We ran r2SCAN+rVV10 on P6222 CrSi2(10-10) on Pm-3m TlBr(110) and found that its shortest distance across the interface is 2.37 Å.

When Ag2ZnSiS4 (010) with an IrGe4 (10-10) overlayer is calculated with r2SCAN+rVV10, the shortest distance across the interface is 2.45 Å and the interface dipole potential step ΔV is -0.10 eV.

We ran r2SCAN+rVV10 on Fm-3m YH2(110) on Pnna BiNbO4(010) and found that its shortest distance across the interface is 2.08 Å and its interface dipole potential step ΔV is -0.89 eV.

When SiGe (110) with a TiW (110) [bcc (110)] overlayer is calculated with r2SCAN+rVV10, the shortest distance across the interface is 2.45 Å and the interface dipole potential step ΔV is -0.25 eV.

We ran r2SCAN+rVV10 on hexagonal silicon nitride (10-10) with a lanthanum monosulfide (100) overlayer and found that its shortest distance across the interface is 2.29 Å and its interface dipole potential step ΔV is -2.93 eV.

When SrGa2Te4 (010) with an indium (101) overlayer is calculated with r2SCAN+rVV10, the shortest distance across the interface is 3.25 Å and the interface dipole potential step ΔV is 0.63 eV.

We ran r2SCAN+rVV10 on CsAgO (101) with a Pt5Se4 (001) overlayer and found that its shortest distance across the interface is 2.06 Å and its interface dipole potential step ΔV is 2.75 eV.

We ran r2SCAN+rVV10 on cubic cadmium sulfide (110) with an indium (101) overlayer and found that its shortest distance across the interface is 2.62 Å and its interface dipole potential step ΔV is -0.96 eV.